Relaxed structures from a DFT study of interstitial H in amorphous In-Ga-Mg oxide (In:Ga:Mg = 1:1:1)

They can include metastable forms and reference structures, such as a clean host or a free molecule. Learned potentials proposed many of the starting structures, and made any amorphous part.

A periodic cell (Ga22HIn22Mg22O88, charge -1), relaxed in r2SCAN:
155
Lattice="12.5103 0 0 0 12.5103 0 0 0 12.5103" pbc="T T T"
O 7.059 7.102 0.085
O 2.638 12.222 0.148
Ga 12.16 3.128 0.419
O 0.03 4.903 0.41
O 10.206 8.651 0.429
Ga 9.092 10.192 0.417
Mg 6.906 2.151 0.535
O 2.382 2.917 0.511
O 10.309 2.88 0.545
O 7.362 4.228 0.678
O 5.85 0.317 0.761
Mg 9.459 1.075 0.876
In 2.939 8.035 1.127
O 9.887 11.713 1.077
O 0.47 8.002 1.236
O 5.021 8.606 1.239
In 5.853 10.71 1.214
O 5.195 2.859 1.344
O 9.683 6.12 1.543
O 7.662 9.802 1.573
O 0.121 2.089 1.913
In 9.239 4.173 1.917
Mg 6.872 7.895 1.873
O 8.179 2.022 2.036
Mg 0.364 6.094 1.992
Mg 1.733 11.951 2.012
O 2.44 6.346 2.132
O 2.47 9.828 2.079
O 0.112 11.016 2.213
In 4.616 1.019 2.259
In 6.053 4.668 2.275
Mg 1.862 2.833 2.399
Mg 10.195 7.747 2.526
Ga 10.923 11.313 2.544
O 2.692 1.11 2.886
Mg 0.606 9.231 2.864
O 4.848 11.4 2.952
O 6.005 6.596 3.116
O 8.362 7.906 3.325
O 10.414 9.724 3.387
O 10.669 0.398 3.53
Ga 11.649 1.988 3.466
O 10.543 3.45 3.534
O 4.372 4.304 3.51
O 11.769 6.878 3.543
Ga 3.45 10.309 3.55
Ga 7.519 1.438 3.574
O 7.791 4.512 3.585
O 1.478 4.313 3.675
Ga 2.913 5.482 3.661
O 7.76 12.081 3.708
O 5.692 1.724 3.974
Mg 8.259 9.784 4.001
Ga 7.834 6.35 4.135
O 2.055 11.398 4.189
Mg 6.046 11.679 4.601
O 3.838 9.021 4.715
O 0.302 1.871 4.914
Ga 4.867 3.184 4.886
O 0.791 9.056 4.911
In 2.7 0.686 5.048
In 5.181 7.415 5.034
O 8.375 1.924 5.11
In 9.349 12.471 5.124
In 9.303 3.781 5.176
O 9.437 5.88 5.218
O 3.209 6.442 5.171
Ga 11.278 6.362 5.231
O 6.491 9.874 5.205
Mg 11.129 9.467 5.277
O 3.197 2.609 5.535
In 1.099 3.685 5.683
O 6.955 6.701 5.697
O 4.389 12.022 5.653
O 9.268 10.469 5.793
Ga 1.187 10.744 5.774
H 7.265 1.071 6.15
O 11.986 4.926 6.231
In 2.281 8.051 6.202
O 11.917 11.074 6.194
O 6.949 0.164 6.353
O 5.455 3.844 6.443
O 11.027 7.829 6.365
Mg 4.528 9.978 6.388
Mg 12.237 0.891 6.574
O 1.53 0.047 6.683
O 10.263 0.637 6.856
Mg 8.613 6.749 6.896
O 2.519 10.085 6.939
Mg 7.523 10.222 6.888
O 4.554 8.034 7.063
Ga 5.291 0.126 7.183
O 9.627 3.546 7.19
O 2.225 4.349 7.31
Mg 3.772 3.166 7.45
O 7.918 8.437 7.72
In 10.41 11.184 7.715
O 12.392 2.457 7.818
O 5.546 10.901 7.835
Ga 11.26 4.046 7.987
Ga 6.449 4.143 8.034
O 1.179 7.341 7.969
O 4.221 1.269 8.053
In 9.033 1.828 8.25
O 7.293 5.756 8.172
O 10.004 6.071 8.26
In 6.103 7.558 8.348
O 6.973 2.443 8.4
Ga 1.48 5.503 8.442
In 11.528 7.491 8.421
In 2.345 11.807 8.447
O 8.484 11.032 8.495
O 10.946 9.489 9.045
O 4.774 3.984 9.056
O 12.338 5.124 9.148
O 11.542 12.208 9.317
Ga 12.193 1.589 9.547
Mg 5.392 1.91 9.538
O 1.401 10.079 9.544
O 10.578 2.764 9.585
In 8.563 9.268 9.62
O 1.456 0.796 9.656
Ga 8.826 5.801 9.667
Ga 5.466 10.864 9.716
O 6.278 9.203 9.842
O 2.502 5.992 9.906
Mg 1.749 7.915 10.002
Ga 12.176 10.595 10.007
O 3.683 11.468 9.994
In 8.276 0.025 10.201
O 6.142 0.058 10.152
Ga 4.178 5.355 10.152
O 5.407 6.721 10.196
O 7.72 4.446 10.375
O 8.708 7.459 10.469
O 12.387 7.541 10.775
Mg 12.002 5.584 11.115
O 4.2 1.903 11.202
In 9.314 3.328 11.189
O 10.063 5.338 11.171
O 8.578 10.668 11.245
O 0.066 2.162 11.389
In 2.024 1.422 11.533
In 2.397 10.505 11.459
Mg 4.723 0.001 11.632
In 5.539 8.326 11.641
O 2.941 8.482 11.574
Mg 6.62 5.388 11.714
O 8.307 1.526 11.811
O 0.063 10.313 11.789
O 5.091 10.507 11.808
O 4.656 4.885 11.897
Mg 9.158 6.876 12.322
Ga 12.016 8.619 12.308
Ga 4.061 3.287 12.463

A periodic cell (Ga22HIn22Mg22O88, charge -1), relaxed in HSE06:
155
Lattice="12.5103 0 0 0 12.5103 0 0 0 12.5103" pbc="T T T"
O 7.05 7.087 0.099
O 2.621 12.199 0.133
Ga 12.152 3.129 0.415
O 0.028 4.901 0.388
O 10.201 8.66 0.426
Ga 9.097 10.206 0.402
Mg 6.907 2.155 0.546
O 2.39 2.898 0.506
O 10.299 2.893 0.537
O 7.356 4.227 0.702
O 5.831 0.316 0.764
Mg 9.447 1.083 0.862
In 2.945 8.054 1.118
O 9.885 11.721 1.091
O 0.448 8.018 1.249
O 5.019 8.606 1.213
In 5.845 10.712 1.206
O 5.19 2.862 1.349
O 9.675 6.118 1.544
O 7.647 9.8 1.515
O 0.106 2.113 1.923
In 9.241 4.177 1.922
Mg 6.875 7.903 1.874
O 8.179 2.018 2.04
Mg 0.36 6.11 1.963
Mg 1.756 11.929 2.009
O 2.439 6.367 2.113
O 2.484 9.824 2.1
O 0.121 11.032 2.219
In 4.631 1.023 2.27
In 6.067 4.67 2.291
Mg 1.861 2.81 2.388
Mg 10.205 7.743 2.523
Ga 10.929 11.318 2.548
O 2.707 1.096 2.883
Mg 0.618 9.248 2.859
O 4.862 11.394 2.95
O 6.013 6.602 3.113
O 8.37 7.913 3.324
O 10.434 9.726 3.394
Ga 11.644 1.989 3.477
O 10.521 3.437 3.541
O 4.394 4.334 3.522
O 11.759 6.838 3.533
O 10.689 0.387 3.558
Ga 7.526 1.455 3.586
O 7.803 4.523 3.584
Ga 2.919 5.496 3.629
Ga 3.467 10.309 3.563
O 1.514 4.301 3.655
O 7.769 12.107 3.723
O 5.699 1.754 3.965
Ga 7.841 6.356 4.133
Mg 8.286 9.761 4.057
O 2.075 11.397 4.199
Mg 6.068 11.669 4.603
O 3.876 9.02 4.717
O 0.291 1.894 4.928
Ga 4.857 3.193 4.887
O 0.82 9.058 4.902
In 5.169 7.384 5.04
In 2.72 0.675 5.054
O 8.38 1.939 5.12
O 3.193 6.457 5.146
In 9.349 12.48 5.13
In 9.317 3.784 5.193
O 9.428 5.876 5.239
Ga 11.274 6.342 5.224
O 6.526 9.885 5.213
Mg 11.156 9.469 5.274
O 3.196 2.598 5.522
In 1.116 3.703 5.643
O 4.406 12.023 5.643
O 6.948 6.698 5.682
O 9.287 10.479 5.794
Ga 1.201 10.74 5.774
H 7.265 1.085 6.144
O 11.987 4.896 6.211
In 2.288 8.058 6.2
O 11.939 11.053 6.218
O 11.079 7.823 6.333
O 6.951 0.185 6.358
O 5.433 3.853 6.444
Mg 4.548 9.968 6.388
Mg 12.251 0.891 6.577
O 1.546 0.039 6.683
O 10.274 0.634 6.848
Mg 8.565 6.736 6.913
O 2.531 10.078 6.934
Mg 7.535 10.219 6.895
O 4.559 8.023 7.056
Ga 5.295 0.122 7.18
O 9.659 3.535 7.202
O 2.201 4.336 7.298
Mg 3.76 3.166 7.448
O 7.895 8.436 7.724
In 10.414 11.193 7.71
O 5.546 10.903 7.835
O 12.405 2.404 7.865
O 4.238 1.28 8.04
Ga 11.299 3.97 7.996
Ga 6.412 4.157 8.037
O 1.177 7.333 7.956
O 7.246 5.768 8.184
In 9.028 1.828 8.26
O 9.957 6.155 8.274
O 6.976 2.481 8.42
Ga 1.468 5.499 8.431
In 11.525 7.496 8.377
In 6.087 7.574 8.366
O 8.5 11.018 8.484
In 2.326 11.784 8.453
O 10.945 9.477 9.021
O 4.746 4.001 9.053
O 12.317 5.123 9.119
O 11.522 12.191 9.329
Mg 5.392 1.908 9.531
O 1.378 10.08 9.529
Ga 12.181 1.545 9.58
O 10.581 2.756 9.606
In 8.572 9.271 9.611
O 1.444 0.743 9.69
Ga 8.822 5.836 9.689
Ga 5.463 10.862 9.716
O 6.289 9.211 9.843
O 2.478 5.979 9.901
Mg 1.724 7.897 10.021
Ga 12.153 10.576 9.999
O 3.675 11.441 9.983
O 6.139 0.055 10.147
In 8.271 0.034 10.188
Ga 4.163 5.366 10.159
O 5.353 6.762 10.201
O 7.726 4.478 10.396
O 8.668 7.484 10.498
O 12.375 7.536 10.782
Mg 11.988 5.589 11.099
O 4.192 1.89 11.197
In 9.305 3.34 11.182
O 10.058 5.351 11.17
O 8.621 10.688 11.221
O 0.072 2.137 11.406
In 2.357 10.51 11.432
In 2.026 1.407 11.54
In 5.595 8.335 11.644
O 2.872 8.506 11.59
Mg 4.723 12.502 11.626
Mg 6.618 5.375 11.739
O 8.298 1.541 11.807
O 0.047 10.301 11.772
O 5.117 10.503 11.799
O 4.657 4.865 11.882
Mg 9.149 6.881 12.332
Ga 12.009 8.614 12.31
Ga 4.066 3.272 12.459
